Simulation summary

BaS$_4$SiSr [P2$_1$/m]
functional: r2SCAN+rVV10
formation energy from the elements: -1.9 eV atom⁻¹